First-principles data

Formula	Case	Theory	Remark	Solute segregation energy to the free Ir fracture surface relative to a substitutional site in bulk Ir (negative if bound) [eV]
Cl segregant at the N-terminated Ir(111)/WC-type TaN(0001) coincidence interface	1 solute per 1.02 nm², 16:13 surface unit cell match, twist angle 13.9°, TaN strain 2.7% and 2.7%	r2SCAN meta-GGA	not checked against measurements; an idealized interface, with no sites tried inside the TaN; the fracture surfaces are metastable; the host has moments that may be an artifact	-6.61